DFT results

Compound, Space group, Theory, Result
As2 K1 Pd2, "I4/mmm, tetragonal", r2SCAN, density 5.93 g/cm³; cohesive energy 3.44 eV/atom; states at Fermi level 0.49 per eV per atom
Ta1 Te2 Ti2, "I4/mmm, tetragonal", PBE, density 7.70 g/cm³; energy above competing phases 48 meV/atom; cohesive energy 5.23 eV/atom; states at Fermi level 0.54 per eV per atom
Cl5 Cs1 Li4, "I-4, tetragonal", r2SCAN+rVV10, density 2.37 g/cm³; cohesive energy 3.49 eV/atom
Cr1 Ni1 O4, "Cmcm, orthorhombic", r2SCAN, density 4.27 g/cm³; cohesive energy 4.90 eV/atom